First-principles data

Task: estimate the AM05 result for Ag1 Ca4 Pd3 Zn2 (C2).
Answer: density of states within about 0.2 eV of the Fermi level 0.442 states/eV per atom

Task: estimate the r2SCAN+SOC result for SrTiH4 (R-3m) (at 2 GPa).
Answer: volume 10.4 Å³ per atom

Q: What does PBEsol+DMFT give for Fe1 Pd1 S2 (P-6m2) (P = 16 GPa)?
A: The largest lasting moment of a d shell in the paramagnet is 0.426 μB, the largest instantaneous moment of a d shell is 1.686 μB and the mass enhancement of the quasiparticles is 1.419.

Q: What does HSE06 give for Nb2 O8 Pb3 (R-3m) (in the Ba₃Nb₂O₈ lattice)?
A: The electron effective mass is 1.49 electron masses.

Task: estimate the PET-OMAD-S (machine-learned potential) result for Pb1 Se3 Te1 Zn3 (Imm2).
Answer: lowest optical phonon at the zone centre (negative if imaginary) 21.27 cm⁻¹

Q: What does PBEsol give for La3 Ru2 Si3 (C2/m)?
A: The volume is 22.1 Å³ per atom.

Task: estimate the WC result for Al2 C2 Ta1 Ti3 (P3m1).
Answer: density of states within about 0.2 eV of the Fermi level 0.371 states/eV per atom

Q: What does PBEsol give for Sr6FeCoC8 (P-1)?
A: The density is 4.379 g/cm³, the mean distance to the nearest neighbour is 1.897 Å, the lattice constant a is 6.028 Å, the lattice constant b is 6.030 Å, the lattice constant c is 8.248 Å and the mean distance from the Sr site to its first shell of neighbours is 3.011 Å.

Q: What does HSE06 give for Ag4 Bi3 Mg4 Sb1 (I4mm)?
A: The formation energy is -0.20 eV per atom.

Q: What does LDA give for Ag2 Cs1 P1 S4 (I-42m)?
A: The computed band gap is 1.02 eV.

Q: What does MACE-MPA-0 (machine-learned potential) give for V2CrIr9 (P4/mmm)?
A: The formation energy is -0.39 eV per atom.

Task: estimate the HSE06 result for Sb₂Te₃ (antimony telluride) (I4₁md) (in the In₂Te₃ lattice).
Answer: onset of strong absorption (10 per μm) 0.757 eV, reflectance at 589 nm 44.93 %, refractive index at 589 nm 3.563, extinction coefficient at 589 nm 2.249, refractive index at 193 nm 1.029 and extinction coefficient at 193 nm 1.625
In experiments on unstrained Sb2Te3 (trigonal, R-3m), the refractive index is 9.

Task: estimate the r2SCAN result for Nb2 Ni1 V1 (Ama2) (ε_[010] = -1.6%, uniaxial).
Answer: volume 15.0 Å³ per atom

Task: estimate the r2SCAN result for ZnGa2GeO6 (P4/mmm).
Answer: density of states within about 0.2 eV of the Fermi level 0.264 states/eV per atom

Task: estimate the MS-PBEl result for A15 V3Au (Pm-3n) (+0.75% biaxial strain in the (111) plane).
Answer: density of states within about 0.2 eV of the Fermi level 1.573 states/eV per atom, energy relative to the unstrained cell -0.802 meV/atom and mean in-plane stress, positive in tension 0.533 GPa

Q: What does r2SCAN give for Al1 As1 In1 P1 (Cm)?
A: The volume is 24.1 Å³ per atom.

Q: What does PET-OMat-S (machine-learned potential) give for Ga7N2P5 (I-4m2) (+1.5% uniaxial strain along [001])?
A: The energy relative to the unstrained cell is 1.317 meV/atom and the uniaxial stress, positive in tension is 1.567 GPa.

Task: estimate the HSE06 result for As2 Hf3 Sb2 Zr1 (P-3m1) (P-3m1 ordered phase, 20% dissimilar pairs).
Answer: density of states within about 0.4 eV of the Fermi level 0.222 states/eV per atom

Task: estimate the r2SCAN result for Cu6 Lu1 O8 (Fm-3m).
Answer: lattice constant a 9.174 Å, density 5.887 g/cm³ and mean distance to the nearest neighbour 1.933 Å

Q: What does PET-OMat-S (machine-learned potential) give for Cs1 Hg2 P1 Rb1 Sb1 (P-3m1)?
A: The formation energy is -0.28 eV per atom.

Task: estimate the PBEsol+DMFT result for Co1 In2 Ni9 (P4/mmm).
Answer: largest lasting moment of a d shell in the paramagnet 1.398 μB, largest instantaneous moment of a d shell 1.802 μB and mass enhancement of the quasiparticles 2.572

Q: What does PBEsol give for In1 Rh3 Zn2 (P4/mmm)?
A: The bulk modulus is 192 GPa.

Task: estimate the AM05+U result for Cu2 Ni1 O4 Sn1 (P2/m) (90° spiral magnetic order).
Answer: largest spin moment on one atom 1.764 μB and energy relative to the parallel start -2.128 meV per Ni atom

Task: estimate the PBEsol+D3 result for BaZnO₂ (barium zincate) (P3₁21) (remark: doubtful: it includes the strain energy of another functional's geometry).
Answer: formation energy -2.09 eV per atom